Computed values

Task: estimate the MACE-MPA-0 (machine-learned potential) result for the iron aluminum indium silicide Fe₃AlInSi₃ (#2).
Answer: volume 12.9 Å³ per atom